Computed values

Formula  System  Theory  Remark  Result
structurally reorganized variant of NH2- and NH-bearing amorphous Si3N4  one impact of a neutral 25 eV Ne atom, normal impact, aimed 0.1 Å from the top Si atom, perpendicular distances of the path 0.60 Å to H 0.7 Å above the top and 0.66 Å to N level with the top, slab temperature 0 K, depth zero at the host's highest atom, positive into the slab, negative above  r²SCAN molecular dynamics  one trajectory, not a mean; a learned potential made the glass  kinetic energy (KE) of the bombarding particle after 27.4 fs 6.57 eV; kinetic energy (KE) of the bombarding particle after 36.4 fs 3.53 eV; kinetic energy (KE) of the bombarding particle after 48.4 fs 2.89 eV; kinetic energy (KE) of the bombarding particle after 59.7 fs 3.39 eV; kinetic energy (KE) of the bombarding particle after 70.5 fs 3.91 eV; kinetic energy (KE) of the bombarding particle after 80.2 fs 4.07 eV
fluorinated monoclinic HfO2(-111), with 18.3 F per nm², after 2.3 exchanges per nm² of O for 2 F  one impact of a neutral 25 eV Ar atom, incident along the normal, on a line that passes 1.32 Å from F 1.0 Å above the top and 0.56 Å from Hf 0.5 Å below the top, slab at 0 K, depths below the host's highest atom, negative above it  r²SCAN molecular dynamics  the total energy wasn't well conserved; one trajectory, not a mean  kinetic energy (KE) of the bombarding particle after 38.1 fs 7.88 eV; kinetic energy (KE) of the bombarding particle after 47.1 fs 10.98 eV; kinetic energy (KE) of the bombarding particle after 56 fs 11.23 eV; kinetic energy (KE) of the bombarding particle after 64.8 fs 11.29 eV; kinetic energy (KE) of the bombarding particle after 73.6 fs 11.29 eV
pristine molybdenum (110) surface  one impact of a neutral 50 eV Ar atom, normal incidence, aimed 0.1 Å from the topmost Mo atom, impact parameters 0.10 Å to top-layer Mo and 1.47 Å to Mo lying 2.1 Å below the top, slab temperature 0 K, depth measured from the topmost host atom (negative above it)  r²SCAN molecular dynamics  one trajectory, not a mean  kinetic energy (KE) of the bombarding particle after 28.3 fs 9.27 eV; kinetic energy (KE) of the bombarding particle after 38.2 fs 11.29 eV; kinetic energy (KE) of the bombarding particle after 46.9 fs 11.58 eV; kinetic energy (KE) of the bombarding particle after 55.6 fs 11.63 eV; kinetic energy (KE) of the bombarding particle after 64.3 fs 11.62 eV
(2×1)-reconstructed silicon (100) surface with one hydrogen atom bonded to each dimer atom  one impact of a neutral 50 eV Ar atom, incident at 55° from the normal, on a line that passes 1.07 Å from H 1.4 Å above the top and 1.85 Å from Si at the top, slab at 0 K, depths below the host's highest atom, negative above it  r²SCAN molecular dynamics  one trajectory, not a mean  kinetic energy (KE) of the bombarding particle after 0.8 fs 50.01 eV; kinetic energy (KE) of the bombarding particle after 5 fs 49.89 eV; kinetic energy (KE) of the bombarding particle after 9.2 fs 49.18 eV; kinetic energy (KE) of the bombarding particle after 13.5 fs 47.14 eV; kinetic energy (KE) of the bombarding particle after 18.2 fs 44.69 eV; kinetic energy (KE) of the bombarding particle after 23.1 fs 42.71 eV
α-quartz SiO2(0001) with 9.7 geminal silanols per nm²  one impact of a neutral 25 eV Ar atom, normal incidence, impact parameter 1.53 Å to a topmost O and 1.77 Å to H at 0.1 Å below the top, T = 0 K, at maximum force on the projectile  r²SCAN molecular dynamics  the total energy wasn't well conserved; one trajectory, not a mean  Ek(projectile) 9.66 eV
pristine tungsten (100) surface  one impact of a neutral 8 eV He atom, normally incident, aimed 1.87 Å from a top-layer W atom and 0.60 Å from one 1.5 Å deep, substrate temperature 0 K, depths relative to the highest substrate atom, negative above it  r²SCAN molecular dynamics  one trajectory, not a mean  kinetic energy (KE) of the bombarding particle after 0.7 fs 7.93 eV; kinetic energy (KE) of the bombarding particle after 4 fs 7.75 eV; kinetic energy (KE) of the bombarding particle after 7.4 fs 7.32 eV; kinetic energy (KE) of the bombarding particle after 10.9 fs 6.43 eV; kinetic energy (KE) of the bombarding particle after 14.8 fs 4.84 eV; kinetic energy (KE) of the bombarding particle after 20.7 fs 1.47 eV